Simulation summary

We ran PBE0-D3(BJ)//ωB97X-D3(BJ) on GaF(g) + e⁻ → Ga(g) + F⁻(g) (remark: not checked against measurements) and found that its 0 K thermochemical threshold energy is 2.61 eV.
When a P substitutional on Hf in monoclinic HfO$_2$ in P2$_1$/c, #14 (charge 0, spin 1/2, about C1 symmetry, nucleus: O with 3 Hf at 2.08 to 2.14 Å, 2.8 Å from the atom with the most spin) is calculated with HSE06 (remark: this charge is never the stable one), the isotropic hyperfine interaction with the oxygen-17 nucleus is -25.3 MHz, the anisotropic part b of the ¹⁷O hyperfine interaction (A∥ = a$_{iso}$ + 2b) is -6.65 MHz, the quadrupolar coupling constant χ of oxygen-17 is 0.72 MHz, the quadrupole asymmetry parameter is 0.62, the Voronoi spin population of the atom is 0.047 electrons and the N$_s$↑ − N$_s$↓ in the atom's PAW sphere is 0.003 electrons.
When gaseous AlMe2(NHMe) (name: dimethyl(methylamido)aluminium) is calculated with PBE0-D3(BJ)//ωB97X-D3(BJ) (remark: not checked against measurements; the ion is at best metastable), the adiabatic electron affinity (EA_a) is -0.20 eV and the anion vertical electron detachment energy (VEDE) is 0.41 eV.
We ran rev-vdW-DF2 with HSE06 band edges on a Zn substitutional on Zr in ordered Hf$_{0.5}$Zr$_{0.5}$O$_2$ in P$\bar{1}$, #2 (ordered alloy, elemental reference states for all atomic chemical potentials) (remark: not checked against measurements) and found that its formation energy with the Fermi level at midgap is 7.32 eV and its defect charge state q (E$_F$ at midgap) is -2 e.
We ran HSE06 on r2SCAN geometries on a Ga atom (bonded to 4 O; 2.95 Å from the defect) at interstitial H (charge +1; as a hydroxyl; nearest metals Zn at 2.5 Å, Zn at 2.5 Å, In at 2.7 Å, Ga at 2.9 Å and Zn at 3.0 Å) in a-InGaZnO (In:Ga:Zn = 1:3:6) (remark: such values missed their lab check; a learned potential made the glass; the structure isn't a minimum in HSE06) and found that its ⁷¹Ga NMR quadrupolar coupling parameter C_Q is 12.2 MHz.
We ran PBE0-D3(BJ)//ωB97X-D3(BJ) on dissociative electron ionisation of an isolated Al(OH)$_2$ molecule into Al(OH)⁺, neutral OH and 2 outgoing electrons (remark: not checked against measurements) and found that its 0 K thermochemical threshold energy is 12.25 eV.
We ran PBEsol on a freestanding 0.93-nm-diameter nanowire oriented along the [110] direction of CoAl in Pm$\bar{3}$m, #221 (24 atoms/cell, cell formula Al$_{12}$Co$_{12}$) (remark: not checked against measurements) and found that its per-atom excess energy E$_{exc}$ vs. bulk (0 K) is 0.885 eV atom⁻¹ and its surface excess energy based on nominal area at 0 K is 2.92 J/m2.
We ran r2SCAN+rVV10 on the etch step (*NH)SiF3 + H2O(g) → *NH2 + SiF3(OH)(g) (H2O breaking the last Si-N back bond) on SiO$_2$(101) surface in the α-cristobalite phase with a silanol number of 4.9 OH/nm² (single silanols) (simulation box with 1.63 nm² in-plane area) and found that its length of the newly formed N–H bond in the product is 1.01 angstrom.
When RhF$_5$(a) + AlH$_3$F(a) → RhHF$_5$(a) + AlH$_2$F(a) on a Rh(111) surface is calculated with RPBE//rev-vdW-DF2 (remark: this method puts whole depositions too far uphill; a bond is so stretched that an adsorbate may be little more than its pieces), the Δ$_r$E for separately adsorbed species is 0.82 eV.
We ran PBE0-D3(BJ)//ωB97X-D3(BJ) on the reaction FeCl(CO)(g) + e⁻ → FeCl⁻(g) + CO⁺(g) + e⁻ (remark: not checked against measurements) and found that its 0 K thermochemical threshold energy is 14.15 eV.
We ran harmonic transition-state theory on optB88-vdW//rev-vdW-DF2 on the ring-to-chain isomerization of adsorbed C6 on Ru(10$\bar{1}$5) (chain-C6: a chain of bare carbon atoms, ring-C6: a ring of bare carbon atoms) (remark: the same calculation in rev-vdW-DF2 missed its lab check on barriers) and found that its log₁₀ of the forward rate constant k$_f$ (s⁻¹) at 200 °C is 9.4, its log₁₀ of the forward rate constant k$_f$ (s⁻¹) at 300 °C is 10.1, its log₁₀ of the forward rate constant k$_f$ (s⁻¹) at 400 °C is 10.6 and its log10(k_−1/s⁻¹), reverse step, T = 300 °C is -3.4.
We ran HSE06 on r2SCAN geometries on a Zn atom (bonded to 5 O; 3.76 Å from the defect) at an O vacancy holding one H (charge -1; as H on metal; the missing O was bonded to 3 In and 1 Ga; nearest metals Ga at 2.0 Å, In at 2.2 Å, In at 2.3 Å, In at 2.7 Å and In at 3.0 Å) in reduced-density amorphous InGaZnO$_4$ (ρ = 5.53 g cm⁻³) (remark: such values missed their lab check; a learned potential made the glass; metals trap two of the electrons, and in HSE06 such forms are almost never as stable as charge +1; the sign means little, as η is near 1) and found that its ⁶⁷Zn quadrupole coupling C_Q (eQV_zz/h) is -13.9 MHz.
When a Ga substitutional on Al in corundum (Al$_2$O$_3$) (charge state -2, Ga relaxed off-center) is calculated with PBEsol, the interatomic distance from Ga to each of its 3 nearest O among the neighbours of Ga and of its original site is 2.09 angstrom, the spring constant for stretching between gallium and each of the 3 closest oxygen atoms adjacent to it or to its initial position is 4.3 eV/Å², the Ga–O distance (4th to 6th nearest O among the neighbors of Ga and of its initial site) is 2.50 angstrom and the Ga–O bond-stretching force constant (4th to 6th closest O atoms among the neighbours of Ga and of its original site) is 0.8 eV/Å².
We ran r2SCAN on Ag substituting for Co at the Σ11 (113)[1-10] symmetric tilt grain boundary in fluorite CoSi2 (most stable site, one solute atom per 0.94 nm²) and found that its distance from the Ag solute to the nearest Si atom is 2.48 angstrom, its distance from the Ag solute to the nearest Co atom is 2.70 angstrom and its site volume of the Ag solute from Voronoi tessellation is 15.5 Å^3.
When a free pair of neutral technetium and mercury atoms (unrestricted formalism, lowest electronic state obtained) is calculated with scalar-relativistic Hartree-Fock (remark: unlike r2SCAN's), the N↑ − N↓ at 0.4 Å separation is 5, the N↑ − N↓ at 0.6 Å separation is 3, the N↑ − N↓ at 0.7 Å separation is 3, the N↑ − N↓ at 1.6 Å separation is 5, the N↑ − N↓ at 1.8 Å separation is 5 and the N↑ − N↓ at 2.6 Å separation is 7.
When interstitial O in amorphous In-Zn oxide (In:Zn = 2:1) (at a site where it rests at charge 0 as a peroxide ion, with O bonded to In at 2.21 Å, In at 2.27 Å, In at 2.27 Å, and O bonded to In at 2.09 Å, In at 2.36 Å, In at 2.64 Å) is calculated with HSE06 (remark: a learned potential made the glass; not checked against measurements, and a related check on crystals missed; a single hole may be bound too weakly; one site in one model), the (0/−) acceptor level below the conduction band is 0.35 eV, the (−/2−) double acceptor level below the conduction band is 1.12 eV, the (0/−) acceptor level above the valence band is 1.63 eV and the (−/2−) double acceptor level above the valence band is 0.86 eV.
We ran harmonic transition-state theory on r2SCAN+rVV10//rev-vdW-DF2 on the surface reaction CH$_3$CHOH_ads → CH$_3$CHO_ads + H_ads on single-crystal Ir(111) (remark: the same calculation in rev-vdW-DF2 missed its lab check on barriers) and found that its log₁₀ of the forward rate constant k$_f$ (s⁻¹) at 200 °C is 6.4, its log₁₀ of the forward rate constant k$_f$ (s⁻¹) at 300 °C is 7.5, its log₁₀ of the forward rate constant k$_f$ (s⁻¹) at 400 °C is 8.3 and its log10 of the reverse reaction rate per site in s⁻¹ at unit coverages and 300 °C is 6.1.
When an Al substitutional on Ge in ordered Ge$_{0.25}$Si$_{0.75}$ in P$\bar{4}$m2, #115 (ordered alloy, under the most favorable growth conditions for the defect, Δμ_Al = 0 eV and Δμ_Ge = 0 eV relative to the elemental phases) is calculated with r2SCAN with HSE06 band edges + a hydrogenic model with r2SCAN's band mass (remark: not checked against measurements), the formation energy in the 0 charge state with the Fermi level at the valence band maximum is 1.17 eV.
When NiAl in Pm$\bar{3}$m, #221 is calculated with PBEsol on rescaled r2SCAN geometries, the bulk DOS at the Fermi level is 0.401 states/(eV atom).
When the gas-phase ion-pair formation e⁻ + Mo(NtBu)2Br2 → Mo(NtBu)2Br⁺ + Br⁻ + e⁻ is calculated with r2SCAN-D4//ωB97X-D3(BJ) (remark: not checked against measurements), the 0 K thermochemical threshold energy is 7.53 eV.
We ran transition-state theory on r2SCAN+rVV10 on a single Cu adatom on the Ag(111) surface (remark: this method missed its lab check on barriers; only a scale, as the barrier is under 3 kT) and found that its k$_{hop}$ per path along the easiest direction (T = 100 °C) is 1.6e+11 s⁻¹, its k$_{hop}$ per path along the easiest direction (T = 250 °C) is 3.4e+11 s⁻¹ and its k$_{hop}$ per path along the easiest direction (T = 400 °C) is 5e+11 s⁻¹.
When an In atom (bonded to 6 O; 3.30 Å from the defect) at an O vacancy holding one H (charge -1; as H on metal; the missing O was bonded to 2 In and 1 Zn; nearest metals Zn at 1.8 Å, In at 2.1 Å, In at 2.3 Å, In at 3.3 Å and In at 3.4 Å) in amorphous In-Ga-Zn oxide (In:Ga:Zn = 2:1:3) is calculated with r2SCAN (remark: such values missed their lab check, which had only other elements; a learned potential made the glass; metals trap two of the electrons, and in HSE06 such forms are almost never as stable as charge +1; includes a lasting rearrangement of the glass), the ¹¹⁵In C_Q is -228 MHz and the η (EFG) is 0.81.
We ran r2SCAN-D4//ωB97X-D3(BJ) on dissociative electron capture by gaseous MoS$_2$ to give MoS⁻ and atomic sulfur (remark: not checked against measurements) and found that its 0 K thermochemical threshold energy is 3.17 eV.
We ran r2SCAN+rVV10 on the band of the antisymmetric N-C stretch of CH3 bonded to N (mixed with the skeletal bend at Hf bonded to five N; rock of CH3 bonded to N; 2 modes per cell) at the reacting site after the step N-H* + Hf(NMe2)4 → N-Hf(NMe2)3* + HNMe2 on NH$_2$/NH-terminated β-Si$_3$N$_4$(0001) (6.0 NH$_2$ nm⁻², 6.0 NH nm⁻²) (computational cell 1.5 nm² in area) (remark: not checked against measurements; the product may have lower forms) and found that its infrared intensity per cell for polarization perpendicular to the surface is 12 km/mol.
We ran r2SCAN-D4//ωB97X-D3(BJ) on the gas-phase dissociative electron attachment e⁻ + InBr3(CO) → InBr3⁻ + CO (remark: not checked against measurements) and found that its 0 K thermochemical threshold energy is -2.21 eV.
When As on the In site in CuAu-I ordered In$_{0.5}$Ga$_{0.5}$As (In and Ga in alternate (001) planes (the real alloy is mostly random), charge +2, atom: In with 4 As at 2.61 to 2.68 Å, 4.2 Å from the defect) is calculated with HSE06 ΔSCF on r2SCAN geometries (remark: such values missed their lab check, which had only other elements; one k-point can split like atoms by about 0.3 eV), the E$_B$(In 3d) − E$_B$(In 3d, perfect crystal) is 0.48 eV.
We ran a mean-field microkinetic model on r2SCAN+rVV10//rev-vdW-DF2 (worse than guessing on published processes) on thermally driven ALD of molybdenum on Mo(321) with [Mo(η5-C5H5)(CO)2(NO)] in the first half-cycle and N$_2$H$_4$ in the second (doses: 10 Pa for 2 s then 100 Pa for 10 s, with 5 s purges) (remark: this model missed its lab check; every site acts as a step edge in the model; the model has no sink for the precursor's carbon, so any that stays limits growth; saturation is unsure, as dense layers rebuild the surface; no growth of Mo, with solid C favoured; that may be false, as this functional puts deposition too far uphill) and found that its net Mo growth per cycle at 100 °C is 0.00 atoms/nm², its net Mo growth per cycle at 200 °C is 0.00 atoms/nm² and its net Mo growth per cycle at 300 °C is 0.00 atoms/nm².
When the aqueous cleavage of the Si-Si bond of SiH(OH)-SiH2 in the ring SiH(OH)(SiH2)3 (a cluster model of amorphous silicon) by HF2⁻ (3 further explicit waters, etchant at 1 mol/L, associative path) is calculated with ωB97M-V/SMD//B3LYP-D4 (remark: this method missed its lab check), the ΔE$_{elec}$ of the reactant complex vs. separated reactants is -36.5 kJ mol⁻¹, the electronic energy of the first saddle point (Si–F bond formation) measured from the separated reactants is -23.6 kJ mol⁻¹, the relative electronic energy of the first intermediate (adduct, separated reactants = 0) is -38.5 kJ mol⁻¹, the electronic energy of TS2 (Si–Si bond cleavage) relative to separated reactants is -38.9 kJ mol⁻¹, the ΔE$_{elec}$ of INT2 (bond broken, new group on the center) vs. separated reactants is -62.4 kJ mol⁻¹ and the third transition-state electronic energy for 2 hydrogen transfers, referenced to infinitely separated reactants is -47.9 kJ mol⁻¹.
We ran scalar-relativistic r2SCAN on a free pair of neutral hafnium and tantalum atoms (state: lowest found, energy reference: free atoms) (remark: not checked against measurements) and found that its two-body interaction energy at 0.9 Å separation is 431.9 eV and its two-body interaction energy at 1 Å separation is 254.6 eV.
When Al on Hf's site (3.1 Å into the amorphous HfO2 from the electrode's outer plane; nearest its centre are Al at 0.0 Å, O at 1.8 Å and O at 1.8 Å) in a stack of amorphous HfO2 between TiN(001) electrodes with 5.2 more O per nm² is calculated with PBEsol on r2SCAN geometries (remark: atoms' shifts narrowly missed their lab check; one small model of the interface; the stack has a lower, rebuilt form; includes a wider rearrangement of the stack), the initial-state O 1s core-level shift (CLS) in binding energy due to the defect for a single atom at 3.4 Å from its centre (lower in value of 2 inequivalent sites there) is -0.14 eV, the change in O 1s binding energy on introducing the defect (initial-state model, single atom, higher in value of 2 kinds of site 3.4 Å from the defect centre) is 0.03 eV, the initial-state Ti 2p core-level shift (CLS) in binding energy due to the defect for a single atom at 3.4 Å from its centre (lower in value of 2 inequivalent sites there) is -0.06 eV, the change in Ti 2p binding energy on introducing the defect (initial-state model, single atom, higher in value of 2 kinds of site 3.4 Å from the defect centre) is 0.00 eV, the defect-induced initial-state ΔE$_B$(O 1s) for one atom at a distance of 3.5 Å from the defect center is -0.25 eV and the defect-induced initial-state ΔE$_B$(N 1s) for one atom at a distance of 3.5 Å from the defect center is -0.22 eV.
We ran HSE06 on r2SCAN geometries on an O atom (neighbours In at 2.06 Å (which has 5 O), Zn at 2.07 Å (4 O), In at 2.13 Å (5 O), In at 2.30 Å (6 O); 2.76 Å from the defect) at interstitial H (charge -1; as H on metal; nearest metals Zn at 1.7 Å, Zn at 1.8 Å, In at 2.4 Å, In at 3.2 Å and Ga at 3.2 Å) in amorphous In-Ga-Zn oxide (In:Ga:Zn = 4:2:3) (remark: such values missed their lab check; a learned potential made the glass; usually not the lowest form at this charge; includes a lasting rearrangement of the glass; the sign means little, as η is near 1) and found that its C_Q (e²qQ/h) of ¹⁷O is 2.18 MHz and its η (EFG) is 0.97.
When the gas-phase dissociative electron attachment e⁻ + MgH(NH2) → MgH + NH2⁻ is calculated with r2SCAN-D4//ωB97X-D3(BJ) (remark: not checked against measurements), the 0 K thermochemical threshold energy is 2.84 eV.